Computed values

1. tetragonal Co2Ti3 (space group P4/mmm, No. 123): r2SCAN mean Bader effective charge QB of Ti 0.93 e, mean Bader effective charge QB of Co -1.36 e
2. PdInSn2 (space group P21/m): r2SCAN mean Bader effective charge QB of Pd -0.73 e, mean Bader effective charge QB of In 0.38 e, mean Bader effective charge QB of Sn 0.17 e
3. monoclinic As8O18Th (space group C2/c, No. 15): r2SCAN mean Bader effective charge QB of Th 2.97 e, mean Bader effective charge QB of As 2.38 e, mean Bader effective charge QB of O -1.22 e
4. tetragonal Cd4LaSr3 (space group P4/mmm, No. 123): r2SCAN mean Bader effective charge QB of Sr 1.26 e, mean Bader effective charge QB of La 1.18 e, mean Bader effective charge QB of Cd -1.24 e